First-principles data

MoSSe, P dopant on a S site (P_{S}) in a sheet, 1 out of 12 | HSE | calculated maximum bandgap in the neighbourhood of the Fermi energy 1.040 eV | calculated energy of the lowest unoccupied state relative to the highest occupied state 0.817 eV | net spin magnetic moment per cell 1 Bohr magnetons | largest local spin magnetic moment μ_spin 0.213 Bohr magnetons
ZrB2 (P-3m1), Ni substituting for Zr, 1 in 18 | GAM | mean density of states in a window of roughly ±0.4 eV centred on E_F 0.166 states/eV per atom